{"compound": "orthorhombic Ta2HfW5", "space_group": "No. 25", "method": "r²SCAN", "density of states within about 0.2 eV of the Fermi level [states/eV per atom]": 0.864}